{"formula": "monoclinic IrPt5", "sg": "C2/m", "case": "at p = 4 GPa", "xc": "HSE", "atomic volume [Å3/atom]": 14.8}